Calculated properties

Calculations on Mo$_{4}$FeNiB$_{4}$ [C2/m] with PBEsol yield an avg. NN distance at the Mo site (15 neighbors) of 2.604 angstrom.